DFT results

Within DFT (PBEsol), chalcopyrite cadmium germanium arsenide (space group I-42d) (remark: doubtful: the k-points may have missed a band edge, or a crossing of bands) is found to have a computed E_LUMO − E_HOMO of 0.060 eV.